Simulation summary

* Mo₃₆N₁₉ (Cm): r²SCAN V/N 11.9 Å³/atom
* MgSiSe3 (Cmc21): rev-vdW-DF2 V/N 24.0 Å³/atom